crystal; symmetry; system; functional; work function [eV]
KOsOCl4; C2/m; isolated sheet, 2 layers; r²SCAN+D3(BJ); 6.97
MgYPd4Sn2; R-3m; (11-20) surface, 11.5 Å film; PBEsol; 3.91
PdAgF4; -; (100) film, about 11 Å thick ({110} on the underlying tetragonal axes); OFR2; 6.20
SrCa2Au (010); Pnma; 14.9 Å film; PBEsol; 2.68